Simulation summary

| Compound | Method | Density [g/cm³] | Energy above competing phases [meV/atom] | measured |
|---|---|---|---|---|
| r-boron nitride | r²SCAN+D4 | 2.32 | -1227 | density 2.25 g/cm³ (rhombohedral) |